First-principles data

Al4NAsSb2 (P3m1) by DFT-r2SCAN => near-Fermi-level density of states (DOS, window half-width ≈ 0.2 eV) 0.130 states/eV per atom
Al2Mo5 (R-3m) by MS2 => near-Fermi-level density of states (DOS, window half-width ≈ 0.2 eV) 0.852 states/eV per atom
L12-ordered CoPt$_3$, +1% axial strain along [001] at fixed cross-section by LDA (VWN) => near-Fermi-level density of states (DOS, window half-width ≈ 0.2 eV) 1.410 states/eV per atom, average Fermi velocity 3.312 10⁵ m/s, spin polarisation in the vicinity of the Fermi level -40.02 %, maximum site-projected spin moment 1.885 μB [experimental value: unstrained CoPt3 (L1_2 ordered, Pm-3m): ordered moment 1.64 μB (for Co, bulk, chemically ordered, polarized neutron scattering)]
Cr$_2$TiTe$_2$Se$_2$ (Cm), uniaxial strain ε = -1% along [100] by DFT-PBEsol => near-Fermi-level density of states (DOS, window half-width ≈ 0.2 eV) 0.616 states/eV per atom, spin polarisation in the vicinity of the Fermi level 34.67 %, maximum site-projected spin moment 3.151 μB, E$_{strain}$ 0.551 meV per atom, uniaxial stress (tension positive) -0.801 GPa
LaZnAl2Sn (I4mm) by vdW-DF-C09 => near-Fermi-level density of states (DOS, window half-width ≈ 0.2 eV) 0.505 states/eV per atom
Ba$_2$AuCuAs$_2$ (P$\bar{6}$m2), P = 8 GPa by HSE03 => near-Fermi-level density of states (DOS, window half-width ≈ 0.2 eV) 0.036 states/eV per atom
Sc$_2$Ag (I4/mmm) by DFT-PBEsol => near-Fermi-level density of states (DOS, window half-width ≈ 0.2 eV) 1.907 states/eV per atom, average Fermi velocity 1.941 10⁵ m/s
Ti3CoPd2Ge3 (Amm2), -0.5% biaxial strain in the (001) plane by DFT (LDA) => near-Fermi-level density of states (DOS, window half-width ≈ 0.2 eV) 0.834 states/eV per atom
RuPt$_2$Ni$_2$Al$_5$ (P4mm) by WC => near-Fermi-level density of states (DOS, window half-width ≈ 0.2 eV) 0.373 states/eV per atom
CoAu$_4$Cu$_5$ (P3m1) by SOGGA => near-Fermi-level density of states (DOS, window half-width ≈ 0.2 eV) 0.478 states/eV per atom, spin polarisation in the vicinity of the Fermi level -35.18 %, maximum site-projected spin moment 1.754 μB
Pd$_3$Cu$_7$ (C2/m) by DFT (LDA) => near-Fermi-level density of states (DOS, window half-width ≈ 0.2 eV) 0.314 states/eV per atom
YZn4Ga2 (Cmmm), at 5 GPa by DFT (LDA) => near-Fermi-level density of states (DOS, window half-width ≈ 0.2 eV) 0.281 states/eV per atom
Mn$_2$Co$_3$NiAu$_2$N (Fmm2), -1.5% equibiaxial strain in (001) by DFT-PBEsol => near-Fermi-level density of states (DOS, window half-width ≈ 0.2 eV) 0.708 states/eV per atom, spin polarisation in the vicinity of the Fermi level -23.91 %, maximum site-projected spin moment 2.645 μB, E$_{strain}$ 5.116 meV per atom, average in-plane stress (σ$_{xx}$ + σ$_{yy}$)/2 (tensile > 0) -4.927 GPa
Nb$_2$AlC MAX phase (P6$_3$/mmc), uniaxial strain ε = +1.2% along [11$\bar{2}$0] by MS-PBEl => near-Fermi-level density of states (DOS, window half-width ≈ 0.2 eV) 0.386 states/eV per atom
RuCo3GeSi3 (R3), -3% biaxial strain in the (0001) plane by DFT-PBEsol => near-Fermi-level density of states (DOS, window half-width ≈ 0.2 eV) 0.582 states/eV per atom, spin polarisation in the vicinity of the Fermi level -21.29 %, maximum site-projected spin moment 0.248 μB, E$_{strain}$ 26.13 meV per atom, average in-plane stress (σ$_{xx}$ + σ$_{yy}$)/2 (tensile > 0) -12.52 GPa
FePt$_6$Ni (P4/mmm), -1% equibiaxial strain in (001) by DFT-PBEsol => near-Fermi-level density of states (DOS, window half-width ≈ 0.2 eV) 1.126 states/eV per atom, maximum site-projected spin moment 3.115 μB, E$_{strain}$ 3.183 meV per atom, average in-plane stress (σ$_{xx}$ + σ$_{yy}$)/2 (tensile > 0) -3.626 GPa